Calculated properties

gaseous CrCl3
functional: PBE0-D3(BJ)
interatomic distance between the central chromium atom and the chlorine atom of the ligand: 2.120 angstrom
intrinsic atomic orbital charge on the central Cr: 1.19 e
net atomic charge of the central chromium atom by Bader partitioning: 1.55 e